Simulation summary

With r2SCAN molecular dynamics, we obtain for the recoil ejection of HfBr from the surface of amorphous HfO2 with 6.7 OH per nm², then modified (OH replaced by Br: 0.8 per nm²) (kick along the outward normal to the group HfBr as a whole, which has 6 Hf-O bonds to the surface and whose Hf lies 2.37 Å below the highest atom, 1.19 nm² cell at 0 K, one trajectory after a recoil of 15.79 eV, the departing fragment being the kicked atoms with any ligands that hung on them, less any that have broken away) (remark: may be off, as the trajectory didn't conserve energy well; a learned potential made the glass) a fragment magnetic moment from atomic-sphere integration, t = 16.3 fs of 0.00 Bohr magnetons, a fragment magnetic moment from atomic-sphere integration, t = 32.8 fs of 0.00 Bohr magnetons, a fragment magnetic moment from atomic-sphere integration, t = 50.8 fs of 0.00 Bohr magnetons, a fragment magnetic moment from atomic-sphere integration, t = 70.3 fs of 0.00 Bohr magnetons, a fragment magnetic moment from atomic-sphere integration, t = 91.3 fs of 0.00 Bohr magnetons and a fragment magnetic moment from atomic-sphere integration, t = 118.3 fs of 0.00 Bohr magnetons.